DFT (LDA) run on ZrSSe, 2D slab, under an in-plane biaxial strain of +2% finished: hole mass (harmonic mean over directions) = 0.190 m_e, energy relative to the unstrained cell = 8.855 meV/atom, mean in-plane stress, positive in tension = 1.745 N/m
vdW-DF run on ScGe₂SbTe₅ (P3m1) finished: hole mass (harmonic mean over directions) = 0.254 m_e
DFT (LDA) run on NbTaSc₂O₈ (P2), +2.4% uniaxial strain parallel to [100] (remark: doubtful) finished: hole mass (harmonic mean over directions) = 1.991 m_e
DFT-PBEsol run on rock-salt LiCl (Fm-3m) (remark: doubtful) finished: hole mass (harmonic mean over directions) = 1.108 m_e